Computed values

Q: What does r²SCAN+D4 give for a substitutional N impurity at the P site (NP) (site 1 of 4) in orthorhombic AlGa₅P₆ in #25 (1 out of 12)?
A: The substitutional energy is 0.2 eV.

Q: What does GGA-PBEsol give for a substitutional Se impurity at the O site (SeO) (4-fold site) in MgSiO₃ perovskite (1 out of 24)?
A: The substitutional energy is 8.2 eV.

Task: estimate the r²SCAN+rVV10 result for a substitutional In impurity at the Ge site (InGe) in triclinic MnYGeO₅ in #2 (1 out of 4) (remark: doubtful: it includes the strain energy of another functional's geometry).
Answer: substitutional energy 1.7 eV

Q: What does HSE give for Cd substituting for Bi (site 2 of 2) in LaScBi2O6 in R3 (1 in 6) (remark: doubtful: it includes the strain energy of another functional's geometry)?
A: The substitutional energy is 1.3 eV.

Q: What does r²SCAN give for a substitutional I impurity at the Te site (ITe) in rhombohedral Ag₃BaTe₃ in #148 (1 out of 12)?
A: The substitutional energy is -1.2 eV.

Q: What does GGA-PBEsol give for a substitutional P impurity at the N site (PN) (site 4 of 4) in trigonal WNb₅C₂N₄ in #156 (1 out of 16)?
A: The substitutional energy is 3.0 eV.

Q: What does HSE give for a substitutional As impurity at the S site (AsS) in tetragonal Hg₅S₂Te₃ in #119 (1 out of 10) (remark: doubtful: it includes the strain energy of another functional's geometry)?
A: The substitutional energy is 1.2 eV.

Task: estimate the HSE result for a substitutional Li impurity at the Ag site (LiAg) in tetragonal InAu₂AgSb₂ in #115 (1 out of 4).
Answer: substitutional energy -1.5 eV

Task: estimate the r²SCAN result for a substitutional Hf impurity at the Al site (HfAl) (6-fold site) in trigonal Al₃Pt₂ in #164 (1 out of 18).
Answer: substitutional energy 0.9 eV

Task: estimate the HSE result for a substitutional Sn impurity at the As site (SnAs) in tetragonal GaAs in #136 (1 out of 16) (remark: doubtful: the cell isn't fully relaxed).
Answer: substitutional energy 2.1 eV

Q: What does SevenNet-l3i5 (machine-learned potential) give for Nb substituting for Mn in rock-salt MnN in Fm-3m (1 in 16) (remark: not the ground state)?
A: The substitutional energy is -0.8 eV.

Task: estimate the PET-OMat-S (machine-learned potential) result for a substitutional Au impurity at the Ta site (AuTa) (site 1 of 2) in monoclinic TaSe₃ in #11 (1 out of 12) (remark: doubtful: it includes the strain energy of another functional's geometry).
Answer: substitutional energy 4.1 eV

Q: What does r²SCAN+D3(BJ) give for a substitutional Sr impurity at the In site (SrIn) in trigonal InSiTe₃ in #162 (1 out of 6) (remark: doubtful)?
A: The substitutional energy is -1.8 eV.

Q: What does optB88-vdW give for a substitutional Ni impurity at the vanadium site (Ni_{V}) in scheelite-type VScO₄ (1 out of 4) (remark: doubtful: it includes the strain energy of another functional's geometry)?
A: The substitutional energy is 8.8 eV.

Task: estimate the r²SCAN result for a substitutional Zn impurity at the Al site (ZnAl) in trigonal Al₂ZrSr₃O₉ in #164 (1 out of 4).
Answer: substitutional energy 6.8 eV

Task: estimate the HSE result for Cs substituting for Ba in BaMgLa2O5 in Immm (1 in 5) (remark: doubtful: the run may have ended in a false, metastable or unconverged electronic or spin state).
Answer: substitutional energy 5.0 eV

Task: estimate the r²SCAN+SOC result for a substitutional Sr impurity at the Y site (SrY) in tetragonal In₆YCa in #123 (1 out of 4) (remark: doubtful: it includes the strain energy of another functional's geometry).
Answer: substitutional energy 0.6 eV

Task: estimate the r²SCAN+rVV10+SOC result for a substitutional Ag impurity at the Pt site (AgPt) in rhombohedral NiPtHf₂Si₂ in #160 (1 out of 4).
Answer: substitutional energy 3.6 eV

Task: estimate the SOGGA11 result for a substitutional Ag impurity at the Rh site (AgRh) in triclinic RhY₃Si₃ in #2 (1 out of 4).
Answer: substitutional energy 1.7 eV

Task: estimate the PET-OMat-S (machine-learned potential) result for a substitutional Ta impurity at the Ba site (TaBa) in K2NiF4-type ZrBa₂O₄ (1 out of 10).
Answer: substitutional energy 5.6 eV

Task: estimate the r²SCAN result for Nb substituting for W (site 1 of 2) in W4MoC5 in P-6m2 (1 in 16).
Answer: substitutional energy 0.0 eV

Q: What does r²SCAN give for a substitutional vanadium impurity at the Ti site (site 3 of 3) in monoclinic Ti₃PbO₇ in #11 (1 out of 12)?
A: The substitutional energy is 2.1 eV.

Task: estimate the HSE result for a substitutional Bi impurity at the Sn site (BiSn) in monoclinic ZnSnMg₂O₄ in #6 (1 out of 4).
Answer: substitutional energy 1.7 eV

Q: What does HSE give for a substitutional P impurity at the S site (PS) in a sheet of MoSSe (1 out of 12) (remark: doubtful: it includes the strain energy of another functional's geometry)?
A: The substitutional energy is 1.9 eV.

Task: estimate the GGA-PBEsol result for a substitutional Zn impurity at the Fe site (ZnFe) in tetragonal Co₂FeMn in #123 (1 out of 8).
Answer: substitutional energy -0.2 eV

Task: estimate the PET-OMAD-S (machine-learned potential) result for a substitutional Pt impurity at the Ge site (PtGe) in hexagonal Ti₅Ge₃ in #193 (1 out of 12).
Answer: substitutional energy 0.4 eV

Task: estimate the HSE result for a substitutional Sn impurity at the Mg site (SnMg) in cubic RuMgBa₂O₆ in #225 (1 out of 4) (remark: not the ground state; doubtful: the run may have ended in a false, metastable or unconverged electronic or spin state).
Answer: substitutional energy -0.9 eV

Task: estimate the PET-OMat-S (machine-learned potential) result for Hg substituting for Au (next to 4 Ag and 8 Au) in Au5Ag4 in I4/mmm (1 in 15).
Answer: substitutional energy 0.3 eV

Q: What does r²SCAN give for a substitutional Sc impurity at the Nb site (ScNb) (14-fold site) in trigonal Mo₃W₂Nb₄ in #164 (1 out of 16)?
A: The substitutional energy is 1.1 eV.

Task: estimate the GGA-PBEsol result for a substitutional Re impurity at the Pt site (RePt) in 1T-PtTe₂ (1 out of 9).
Answer: substitutional energy 2.1 eV

Q: What does GGA-PBEsol give for a substitutional Cl impurity at the Te site (ClTe) (site 4 of 5) in monoclinic Zn₂Hg₃Te₅ in #8 (1 out of 15) (remark: doubtful)?
A: The substitutional energy is 0.3 eV.

Q: What does optPBE-vdW give for Se substituting for Cl in PbFCl-type CaHCl in P4/nmm (1 in 16) (remark: doubtful: it includes the strain energy of another functional's geometry)?
A: The substitutional energy is 3.2 eV.